Calculated properties

Crystal & Functional & Segregation energy per defect [eV] & Grain boundary energy per unit area [J/m²] & Excess volume Vex [Å] \\
\hline
Σ13(510) grain boundary in copper with interstitial carbon at site 2 and the host atom at the roomy site removed & PET-MAD (a learned potential) & -0.132 & 1.38 & 0.745 \\
Σ5(310) Cu GB with S_i at site 1 & PET-MAD (a learned potential, grain ang: 18, relaxed ang: 13) & -0.664 & 0.42 & 1.07 \\
(20-23) grain boundary in Ru with interstitial C at site 3 & PET-MAD (a learned potential) & -0.362 & 1.34 & 0.437 \\